Computed values

Task: estimate the DFT-r2SCAN result for an O atom (bonded to 1 In, 1 Ga and 2 Zn; 2.91 Å from the defect) at an O vacancy holding two H (charge 0; as two H on metals; the missing O was bonded to 3 In and 1 Zn; nearest metals In at 1.8 Å, Zn at 2.0 Å, In at 2.2 Å, In at 2.6 Å and Ga at 3.5 Å) in amorphous InGaZnO₄ (remark: such values missed their lab check; a learned potential made the glass; includes a lasting rearrangement of the glass).
Answer: quadrupole coupling C_Q of ¹⁷O 3.64 MHz and field-gradient asymmetry η 0.40